Calculated properties

Crystal	Symmetry	Case	Functional	Remark	Result
alpha-Co	P6_3/mmc	substitutional tin, on 1 of 36 sublattice sites	DFT-PBEsol	doubtful	net spin moment of the cell 53.99 μB
Cd4Zn3S6Se	R3m	neutral vacancy on the cadmium sublattice (site 1 of 4), supercell size: 42 atoms	DFT (r2SCAN)	doubtful	net spin moment of the cell 0.499 μB; largest spin moment on one atom 0.106 μB
CrPt6Sb	P4/mmm	neutral vacancy on the antimony sublattice, supercell size: 32 atoms	TM	doubtful	net spin moment of the cell 12.22 μB
h-BaTiO3	-	chromium-on-titanium substitution (site 1 of 2), on 1 of 6 sublattice sites	DFT (r2SCAN)	-	net spin moment of the cell 2.002 μB; largest spin moment on one atom 2.108 μB
PbSnS2	R-3m	neutral lead on the sulfur site (next to 6 Pb), supercell size: 32 atoms	r2SCAN+rVV10	doubtful: the moment doesn't fit the electron count, so bands are partly filled on this k-mesh	net spin moment of the cell 0.516 μB; largest spin moment on one atom 0.059 μB
CuI	P-3m1	tellurium-on-iodine substitution, on 1 of 18 sublattice sites	rVV10	-	net spin moment of the cell 0.991 μB; largest spin moment on one atom 0.136 μB
YHSe2	-	neutral vacancy on the selenium sublattice (4-fold site) in a sheet, supercell size: 32 atoms	DFT (r2SCAN)	-	net spin moment of the cell 0.000 μB; largest spin moment on one atom 0.091 μB
InGaZnO4	R3m	niobium-on-indium substitution, on 1 of 4 sublattice sites	DFT (r2SCAN)	doubtful: the moment doesn't fit the electron count, so bands are partly filled on this k-mesh	net spin moment of the cell 1.508 μB; largest spin moment on one atom 0.858 μB
Ca2MnSe3	Cmcm	copper-on-manganese substitution, on 1 of 6 sublattice sites	DFT (r2SCAN)	-	net spin moment of the cell 24 μB; largest spin moment on one atom 4.258 μB
MoCuAl2	P4/mmm	neutral Mo-on-Cu antisite, 32-atom cell	DFT (r2SCAN)	doubtful	net spin moment of the cell 5.645 μB
SmSeO3Cl	Pnma	Y substituting for Sm, 1 in 4	DFT-PBEsol	-	net spin moment of the cell 15 μB; largest spin moment on one atom 4.922 μB
tetragonal perovskite SrRuO3	I4/mcm	chromium-on-ruthenium substitution, on 1 of 8 sublattice sites	hybrid DFT (HSE06)	doubtful: the run may have ended in a false, metastable or unconverged electronic or spin state	net spin moment of the cell 11.02 μB; largest spin moment on one atom 2.786 μB
ordered Hf0.25Zr0.75O2	C222	neutral vacancy on the zirconium sublattice (site 1 of 2), supercell size: 36 atoms	DFT (r2SCAN)	-	net spin moment of the cell 4 μB; largest spin moment on one atom 0.714 μB
wurtzite CdSe	P6_3mc	molybdenum-on-cadmium substitution, on 1 of 18 sublattice sites	DFT-PBEsol	doubtful: the moment doesn't fit the electron count, so bands are partly filled on this k-mesh	net spin moment of the cell 1 μB; largest spin moment on one atom 0.565 μB
NaLi2LaBi2	C2/m	Ca substituting for Na, 1 in 4	optB88-vdW	doubtful	net spin moment of the cell 0.000 μB; largest spin moment on one atom 0.000 μB
β-Na2ThF6	-	neutral vacancy on the sodium sublattice, supercell size: 27 atoms	DFT (r2SCAN)	-	net spin moment of the cell 1 μB; largest spin moment on one atom 0.108 μB